formula & space group & system & functional & remark & surface energy [J/m2] \\
\hline
thorium tetrachloride & I41/a & (001) face, 12.8 Å thick layer & HSE & - & 0.17 \\
Sr4CaO5 & I4/m & (110) surface, 16.9 Å film & vdW-DF & doubtful: it includes the strain energy of another functional's geometry & 1.10 \\
Ir8Pt & I4/mmm & (101) face, 10.4 Å thick layer & HSE & doubtful: it includes the strain energy of another functional's geometry & 3.15 \\
RuZn4 & I4/m & (110) face, 4.4 Å thick layer & MACE-MPA-0 (machine-learned potential) & - & 0.92 \\
F6SrZn2 & C2/m & (010) face, 6.0 Å thick layer & GGA-PBEsol & - & 0.44 \\
C40 niobium digermanide & - & (0001) face, 11.3 Å thick layer & PET-MAD-S 1.6 (machine-learned potential) & - & 1.78 \\
B2Ga2InP5 & R3m & (11-20) face, 3.6 Å thick layer & HSE & - & 0.35 \\
HfSnZr & P4/nmm & (001) face, 7.9 Å thick layer & MACE-MPA-0 (machine-learned potential) & - & 0.99 \\
Ga3Pt3Sc & R-3 & (10-11) face, 11.0 Å thick layer & HSE & doubtful: it includes the strain energy of another functional's geometry & 1.39 \\
CsLaTe2 & R3m & (11-20) face, 4.7 Å thick layer & PBEsol+D3(BJ) & doubtful: it includes the strain energy of another functional's geometry & 0.54 \\
CuGa2LaZn & I-4m2 & (100) face, 6.4 Å thick layer & GGA-PBEsol & - & 1.38 \\
Ru2Co3Ni & P3m1 & (11-20) surface, 6.5 Å film & HSE & doubtful: it includes the strain energy of another functional's geometry & 2.22 \\
Pd8Al & I4/mmm & (001) surface, 5.8 Å film & MACE-MPA-0 (machine-learned potential) & - & 1.53 \\
Pd4Te & P-421c & (110) surface, 11.4 Å film & r2SCAN+SOC & doubtful: it includes the strain energy of another functional's geometry & 0.93 \\
TaW & P-1 & (010) face, 10.5 Å thick layer & GGA-PBEsol & - & 3.51 \\
Al2AsSb & Pmc21 & (010) face, 14.4 Å thick layer & r2SCAN+D3(BJ) & doubtful: it includes the strain energy of another functional's geometry & 0.75 \\
Cd2Cs2Po2S & C2/m & (010) face, 7.1 Å thick layer & r²SCAN & - & 0.28 \\
C6Hf2Ta3V & C2/m & (100) face, 14.1 Å thick layer & r²SCAN & - & 3.66 \\
HgZnO2 & R-3m & (10-10) surface, 5.5 Å film & SevenNet-0 (machine-learned potential) & - & 0.37 \\
Ga4Rh & P-421c & (001) face, 13.0 Å thick layer & HSE12 & doubtful: it includes the strain energy of another functional's geometry & 1.17 \\
Pb4S4SeSn & Cm & (010) face, 8.4 Å thick layer & PET-OMat-S (machine-learned potential) & - & 0.20 \\
AgPdSc2 & Fm-3m & (110) face, 4.7 Å thick layer & r2SCAN+rVV10+SOC & - & 1.37 \\
CoPdY4 & C2/c & (001) face, 7.6 Å thick layer & GGA-PBEsol & - & 1.08 \\
orthorhombic yttrium nickelate perovskite & - & (001) face, 5.1 Å thick layer & CHGNet 0.3.0 (machine-learned potential) & - & 0.88 \\
CrH6Rb3 & Fm-3m & (110) face, 6.2 Å thick layer & GGA-PBEsol & - & 0.29 \\
Ni2VZn & P4/mmm & (110) face, 7.2 Å thick layer & r2SCAN+rVV10 & - & 2.73 \\
AgCu7 & I4/mmm & (100) face, 9.1 Å thick layer & LDA & doubtful: it includes the strain energy of another functional's geometry & 1.77 \\
HgS2Sn & P-1 & (100) face, 11.2 Å thick layer & LDA & doubtful: it includes the strain energy of another functional's geometry & 0.37 \\
ScHfCu & I4mm & (110) surface, 4.4 Å film & GGA-PBEsol & - & 1.54 \\
EuHg3 & P63/mmc & (0001) surface, 5.0 Å film & HSE & not the ground state; doubtful: it includes the strain energy of another functional's geometry & 0.44 \\
CuV3 & Cmmm & (010) face, 7.8 Å thick layer & r2SCAN+D3(BJ) & - & 3.01 \\
calcium metaplumbate & Pnma & (100) face, 5.9 Å thick layer & GGA-PBEsol & - & 0.96 \\